DFT results

With DFT-HSE06, we obtain for Y3Pd2Ga3Ge (P-62m) (remark: doubtful: it includes the strain energy of another functional's geometry) an energy of formation of -0.9 eV/atom.